DFT results

| Crystal | Symmetry | Case | Method | Result |
|---|---|---|---|---|
| Sc2PBi | R-3m | - | PET-OMat-S (machine-learned potential) | cell volume per atom 23 Å³/atom |
| SnGe3S2Te2 | Pm | - | rev-vdW-DF2 | average bond length from Te to its 3 closest atoms 2.844 Å |
| Ga3Al3P4As2 | Cm | 2/2 superlattice | PBEsol+D3(BJ) | hole conductivity effective mass (directional harmonic mean) 0.261 m₀ |
| Ga2SeS | - | 2D sheet, double layer, 180° relative rotation, S facing a hollow of the other layer | r²SCAN+D3(BJ) | calculated band gap E_g 2.1 eV |